Calculated properties

The 121Sb Mössbauer spectrum of CsSbSiS4 (space group P21/m) was studied in r2SCAN+rVV10, where its Sb isomer shift δ (vs. InSb) equals -6.88 mm/s, its eQV_zz(Sb) equals 6.91 mm/s, its electric field gradient V_zz at Sb equals -15.8 ×10²¹ V/m² and its asymmetry parameter of the electric field gradient at Sb equals 0.41. Within r²SCAN, 121Sb Mössbauer spectroscopy of Ag₂S₃Sb (space group Immm) is found to have a Sb isomer shift δ (vs. InSb) of -5.48 mm/s, an eQV_zz(Sb) of 0.42 mm/s, an electric field gradient V_zz at Sb of -0.95 ×10²¹ V/m² and an asymmetry parameter of the electric field gradient at Sb of 0.75. 121Sb Mössbauer spectroscopy of NaSbSe₃Zn (space group P2₁/m) was studied in r2SCAN+rVV10, where its Sb isomer shift δ (vs. InSb) equals -6.79 mm/s, its eQV_zz(Sb) equals 7.61 mm/s, its electric field gradient V_zz at Sb equals -17.4 ×10²¹ V/m² and its asymmetry parameter of the electric field gradient at Sb equals 0.14. 121Sb Mössbauer spectroscopy of strontium platinum bismuth antimonide Sr₂Pt₄Bi₃Sb (space group P4̄m2) was studied in r2SCAN+rVV10, where its Sb isomer shift δ (vs. InSb) equals -0.10 mm/s, its eQV_zz(Sb) equals 4.16 mm/s, its electric field gradient V_zz at Sb equals -9.49 ×10²¹ V/m² and its asymmetry parameter of the electric field gradient at Sb equals 0.00. 121Sb Mössbauer spectroscopy of zirconium manganese antimonide Zr₅MnSb₂ (space group I4/mcm) was studied in r²SCAN, where its Sb isomer shift δ (vs. InSb) equals 2.15 mm/s, its eQV_zz(Sb) equals 5.13 mm/s, its electric field gradient V_zz at Sb equals 11.7 ×10²¹ V/m² and its asymmetry parameter of the electric field gradient at Sb equals 0.97. The 121Sb Mössbauer spectrum of Sn3Sb2As (space group I4/mmm) was studied in r2SCAN+rVV10, where its Sb isomer shift δ (vs. InSb) equals -1.29 mm/s, its eQV_zz(Sb) equals 0.30 mm/s, its electric field gradient V_zz at Sb equals -0.69 ×10²¹ V/m² and its asymmetry parameter of the electric field gradient at Sb equals 0.00. The 121Sb Mössbauer spectrum of FeZnSb2 (space group P-3m1) was studied in r²SCAN, where its Sb isomer shift δ (vs. InSb) equals -0.86 mm/s, its eQV_zz(Sb) equals -2.40 mm/s, its electric field gradient V_zz at Sb equals 5.48 ×10²¹ V/m² and its asymmetry parameter of the electric field gradient at Sb equals 0.07. Within r²SCAN, 121Sb Mössbauer spectroscopy of NaO₅SbTi (space group C2/c) is found to have a Sb isomer shift δ (vs. InSb) of 8.81 mm/s, an eQV_zz(Sb) of 2.15 mm/s, an electric field gradient V_zz at Sb of -4.90 ×10²¹ V/m² and an asymmetry parameter of the electric field gradient at Sb of 0.25. The 121Sb Mössbauer spectrum of Au2InSb (space group R-3m) was studied in r²SCAN, where its Sb isomer shift δ (vs. InSb) equals -2.15 mm/s and its eQV_zz(Sb) equals -0.23 mm/s. Within r2SCAN+rVV10, the 121Sb Mössbauer spectrum of RbMnSbTe3 (space group P21/m) is found to have a Sb isomer shift δ (vs. InSb) of -6.88 mm/s, an eQV_zz(Sb) of 2.57 mm/s, an electric field gradient V_zz at Sb of -5.87 ×10²¹ V/m² and an asymmetry parameter of the electric field gradient at Sb of 0.05. Within r²SCAN, 121Sb Mössbauer spectroscopy of O₁₃Pb₄Sb₃Tl (space group R3m) is found to have a Sb isomer shift δ (vs. InSb) of 8.08 mm/s, an eQV_zz(Sb) of 5.16 mm/s, an electric field gradient V_zz at Sb of -11.8 ×10²¹ V/m² and an asymmetry parameter of the electric field gradient at Sb of 0.03. 121Sb Mössbauer spectroscopy of barium bismuth antimonide Ba₆Bi₃Sb (space group P2₁/c) was studied in r2SCAN+rVV10, where its Sb isomer shift δ (vs. InSb) equals 1.01 mm/s, its eQV_zz(Sb) equals -3.50 mm/s, its electric field gradient V_zz at Sb equals 7.99 ×10²¹ V/m² and its asymmetry parameter of the electric field gradient at Sb equals 0.40.